SOGGA11 run on TlSe-type InGaTe2 (I4/mcm), Pt substituting for Ga, 1 in 8 finished: theoretical energy gap between occupied and unoccupied states = 0.000 eV
DFT-r2SCAN run on Pd6Sn2P (P31m), Al substituting for Sn, 1 in 12 finished: mean density of states in a window of roughly ±0.4 eV centred on EF = 0.239 states/eV per atom
r2SCAN+SOC run on LaPt4Al3 (R-3m), Sn substituting for Al (8-fold site), 1 in 21 finished: mean density of states in a window of roughly ±0.4 eV centred on EF = 0.277 states/eV per atom
PBEsol+D3(BJ) run on InAl3P4 (indium aluminum phosphide) (No. 8), (010) surface, 9.8 Å thin film (remark: doubtful: it includes the strain energy of another functional's geometry) finished: surface energy = 1.06 J/m^2
DFT-HSE06 run on intermetallic MoCr4 (100) surface (No. 87), 16.1 Å thin film finished: mean density of states in a window of roughly ±0.2 eV centred on EF = 0.517 states/eV per atom
DFT (LDA) run on Hg2Ge2P3As (No. 5), substitutional Si on the P site (site 2 of 2), 1 out of 12 (remark: doubtful: it includes the strain energy of another functional's geometry) finished: substitution energy = 0.66 eV
DFT-r2SCAN run on intermetallic Au2Cu3InSn6 (No. 8), neutral Sn vacancy (next to 4 Au and 2 Cu), 36-site supercell finished: average outward breathing displacement of the defect's nearest neighbours = 0.109 angstrom, maximum host-atom displacement = 0.268 angstrom
BEEF-vdW run on intermetallic Hf5TaFe4 (110) surface (No. 123), 8.8 Å thin film finished: mean density of states in a window of roughly ±0.2 eV centred on EF = 0.926 states/eV per atom